DFT results

DFT (PBEsol) gives Zn₂In₂O₅ (P6₃/mmc, #194) an electron effective mass of 0.14 m0. r2SCAN meta-GGA gives Zr₅CuPb₃ (P6₃/mcm, #193) (under biaxial strain of +1% in the (101̄0) plane) a density of states N(E) averaged over approximately EF ± 0.4 eV of 0.733 states/eV per atom, a strain energy per atom of 2.919 meV/atom and an average in-plane stress (σxx + σyy)/2 (tensile > 0) of 2.078 GPa. SevenNet-l3i5 (machine-learned potential) gives NbAsO₅ (Cc, #9) a shear modulus (VRH average) of 45.58 GPa, a Hill Young's modulus EH of 102.5 GPa, a Poisson's ratio from the Hill-averaged bulk and shear moduli of 0.124, a polycrystalline longitudinal elastic wave velocity vl of 4.777 km s⁻¹, a polycrystalline shear wave velocity of 3.129 km s⁻¹ and a Debye temperature from elastic constants of 438.3 K. DFT (PBE) gives PtPdSi (P6̄2m, #189) (under biaxial strain of -0.5% in the (0001) plane) a mean atomic volume of 15 Å³/atom. r2SCAN meta-GGA predicts that TaNb₅N₆ (Imm2, #44) has a formation enthalpy of -1.4 eV per atom. r2SCAN+D3(BJ) predicts that Sc₂InN₃ (P3̄m1, #164) (+2% axial strain in the [0001] direction) has a computed smallest valence-to-conduction band gap at the same k-point of 2.373 eV. DFT (PBEsol) gives GaAlO₃ (Cm, #8) (under biaxial strain of +0.75% in the (100) plane) an a-axis lattice constant of 11.98 Å, a lattice constant b of 3.005 Å, a c-axis length of 5.765 Å, a density of 4.776 g/cc, an average nearest-neighbour interatomic distance of 1.831 Å and a shortest center-to-vertex distance in the O coordination polyhedron of 1.782 Å. MACE-MPA-0 (machine-learned potential) gives Ni₃Au (Imm2, #44) a shear modulus (VRH average) of 57.65 GPa, a Hill Young's modulus EH of 155.2 GPa, a Poisson's ratio from the Hill-averaged bulk and shear moduli of 0.346, a polycrystalline longitudinal elastic wave velocity vl of 4.494 km s⁻¹, a polycrystalline shear wave velocity of 2.183 km s⁻¹ and a Debye temperature from elastic constants of 312.2 K. PBE+D3(BJ) gives 1T-TaSe₂ (under biaxial strain of -1% in the (0001) plane) a density of states N(E) averaged over approximately EF ± 0.2 eV of 0.464 states/eV per atom, a mean Fermi speed of 6.034 10⁵ m/s, a strain energy per atom of 2.227 meV/atom and an average in-plane stress (σxx + σyy)/2 (tensile > 0) of -1.692 GPa. DFT (PBEsol) gives MgZn6O7 (C2/m) (+1.2% uniaxial strain along [010]) an a-axis lattice constant of 13.06 Å, a lattice constant b of 3.055 Å, a c-axis length of 7.365 Å, a density of 6.432 g/cc, an average nearest-neighbour interatomic distance of 2.115 Å and a shortest center-to-vertex distance in the Zn coordination polyhedron of 2.114 Å. DFT (PBE) predicts that SiGe (P3m1) (at 4 GPa) has an a-axis lattice constant of 3.899 Å, a c-axis length of 12.79 Å, a density of 3.974 g/cc and an average nearest-neighbour interatomic distance of 2.371 Å. GW (G0W0 from PBE) predicts that InGaAsP (Pmm2, #25) has a computed smallest valence-to-conduction band gap at the same k-point of 0.809 eV. MACE-MPA-0 (machine-learned potential) predicts that TlLiI₂ (P4/mmm, #123) has a lowest optical phonon frequency at Γ (imaginary shown as negative) of -162.1 1/cm. DFT (PBEsol) gives CaCuNiP₂ (I4̄m2, #119) a computed band gap of 0.0 eV. BLYP gives WMo₃N₄ (P2/m, #10) a density of states N(E) averaged over approximately EF ± 0.2 eV of 0.450 states/eV per atom. DFT (PBEsol) gives Ti2AlC (P63/mmc) (on the lattice of V2AlC) a density of states N(E) averaged over approximately EF ± 0.2 eV of 0.359 states/eV per atom.